First-principles data

According to revM06, the V_Ti[0] defect in barium zirconium titanium oxide Ba₃ZrTi₂O₉ (P3̄m1, #164) (calculated in a cell of 30 atoms) has a total magnetic moment per cell of 4 μ_B and a highest spin magnetic moment among all atomic sites of 0.702 μ_B.
At the DFT-r2SCAN level, Sn substituting for Sb in CsRbCd2Sb2 (P-3m1) (1 in 8) (remark: doubtful: the moment doesn't fit the electron count, so bands are partly filled on this k-mesh) shows a total magnetic moment per cell of 0.556 μ_B and a highest spin magnetic moment among all atomic sites of 0.153 μ_B.
According to SOGGA, the Sn_As defect (site 2 of 2) in In₃N₂As (P3m1, #156) (1 out of 6) (remark: doubtful) has a total magnetic moment per cell of 0.198 μ_B and a highest spin magnetic moment among all atomic sites of 0.031 μ_B.
At the r2SCAN+rVV10 level, the V_Cs[0] defect in cesium thorium chloride Cs₂ThCl₆ (P3̄m1, #164) (calculated in a cell of 27 atoms) shows a total magnetic moment per cell of 1 μ_B and a highest spin magnetic moment among all atomic sites of 0.067 μ_B.
At the DFT-PBEsol level, the Co_Zr defect in barium zirconium oxide BaZrO₃ (I4/mcm, #140) (1 out of 6) shows a total magnetic moment per cell of 1 μ_B and a highest spin magnetic moment among all atomic sites of 0.724 μ_B.
According to DFT-PBEsol, Hg substituting for B in BaSb2B2O7 (R32) (1 in 6) has a total magnetic moment per cell of 1 μ_B and a highest spin magnetic moment among all atomic sites of 0.128 μ_B.
At the DFT-HSE06 level, C substituting for N (site 1 of 6) in Sc4InAlN6 (P3m1) (1 in 24) (remark: doubtful: a missing or small moment may come from starting with too little spin, or none) shows a total magnetic moment per cell of 0.000 μ_B and a highest spin magnetic moment among all atomic sites of 0.000 μ_B.
According to DFT-r2SCAN, the Pb_Na defect (8-fold site) in Na₂UTeO₇ (Ama2, #40) (1 out of 8) has a total magnetic moment per cell of 1 μ_B and a highest spin magnetic moment among all atomic sites of 0.341 μ_B.
According to DFT (LDA), the V_Br[0] defect (site 1 of 2) in potassium scandium indium bromide KScIn₂Br₆ (R3, #146) (calculated in a cell of 30 atoms) (remark: doubtful: the moment doesn't fit the electron count, so bands are partly filled on this k-mesh) has a total magnetic moment per cell of 0.580 μ_B and a highest spin magnetic moment among all atomic sites of 0.098 μ_B.
According to DFT-PBEsol, Ge substituting for Nb in NbAsO5 (P4/n) (1 in 8) has a total magnetic moment per cell of 1 μ_B and a highest spin magnetic moment among all atomic sites of 0.691 μ_B.
At the SOGGA level, the Tiᵢ[0] defect in ordered BaZr₀.₅Ti₀.₅O₃ (Fm3̄m, #225) (calculated in a cell of 30 atoms) (remark: doubtful: the moment doesn't fit the electron count, so bands are partly filled on this k-mesh) shows a total magnetic moment per cell of 0.552 μ_B and a highest spin magnetic moment among all atomic sites of 0.254 μ_B.
According to DFT-r2SCAN, the Nb_Cu defect in chalcopyrite-type CuPN₂ (1 out of 10) has a total magnetic moment per cell of 4 μ_B and a highest spin magnetic moment among all atomic sites of 1.697 μ_B.
At the DFT-r2SCAN level, the Mg_La[0] defect in MgLaNO (Pca2₁, #29) (calculated in a cell of 32 atoms) (remark: doubtful: the moment doesn't fit the electron count, so bands are partly filled on this k-mesh) shows a total magnetic moment per cell of 0.775 μ_B and a highest spin magnetic moment among all atomic sites of 0.193 μ_B.
At the DFT-HSE06 level, the V_O[0] defect (3-fold site) in nickel zinc oxide Ni₄ZnO₈ (R3̄m, #166) (calculated in a cell of 26 atoms) (remark: not the ground state) shows a total magnetic moment per cell of 6 μ_B and a highest spin magnetic moment among all atomic sites of 1.719 μ_B.
According to DFT-PBEsol, the Fe_Ti defect in K2NiF4-type Sr₂TiO₄ (1 out of 5) has a total magnetic moment per cell of 2 μ_B and a highest spin magnetic moment among all atomic sites of 1.673 μ_B.
According to DFT (LDA), Mn substituting for In in TlSe-type InGaTe2 (I4/mcm) (1 in 8) (remark: doubtful: the moment doesn't fit the electron count, so bands are partly filled on this k-mesh) has a total magnetic moment per cell of 5.498 μ_B and a highest spin magnetic moment among all atomic sites of 5.050 μ_B.